## O3≡Si• dangling bond near the SiO2/Si0.5Ge0.5(001) interface, with the Si0.5Ge0.5 pseudomorphically strained to Si, 3.6 Å into the amorphous SiO2 from interface 2, total charge 0, reaction: Si• + NH3 → Si-NH2 + H
r2SCAN meta-GGA results
remark: one path at one site in one model; the bonds that change differ from those named; an end point may not be fully relaxed; the products have a lower arrangement; not checked against measurements
final-state energy relative to the isolated neutral dangling bond and gas-phase NH3: -0.20 eV